Calculated properties

Crystal  Symmetry  System  Theory  Remark  Result
polar orthorhombic HfO<sub>2</sub>  Pca2<sub>1</sub>, #29  carbon replacing oxygen adjacent to zirconium replacing hafnium, charge +1, spin 1/2, on the O site with 4 Hf at a mean 2.18 Å, about C1 symmetry, nucleus: Hf with 6 O at 2.05 to 2.24 Å and 1 C at 2.36 Å, 2.36 Å from the atom with the most spin  HSE06  the electron may be partly the host's own  Voronoi spin population of the atom 0.054 electrons; spin-up minus spin-down s occupation in the atom's PAW sphere 0.002 electrons; atomic p spin population ρ<sub>p</sub> (PAW sphere) 0.004 electrons; d-orbital spin population in the atom's PAW sphere 0.039 electrons
4H-CSi  P6<sub>3</sub>mc, #186  iridium replacing silicon, 4H polytype, charge -2, spin 3/2, on the hexagonal site of Si, about C3v symmetry, nucleus: Ir with 4 C at 2.06 to 2.08 Å, part of the defect and with the most spin  r2SCAN on HSE06 geometries  -  Voronoi spin population of the atom 1.205 electrons